Task: estimate the r²SCAN result for Co on Si's site in 3C-SiC (F-43m) (net spin 3 μB at charge 0 and 4 μB at charge -1, in a metastable form at charge 0) (remark: a lower electronic state was found; the spin is unsure; the carrier changes its orbital on the way; such barriers missed their lab check, and real ones can be far lower).
Answer: Marcus activation energy for electron capture by the defect in charge state 0 0.19 eV and Marcus barrier for hole capture in charge state -1 0.26 eV

Q: What does HISS give for Na substituting for Ga in ZB gallium monoarsenide (N↑ − N↓ equivalent to 1 μB at q = -1 and 0 μB at q = -2) (remark: other motions may carry the capture; from an extrapolated curve; such barriers missed their lab check, and real ones can be far lower)?
A: The Marcus activation energy for electron capture by the defect in charge state -1 is 0.53 eV.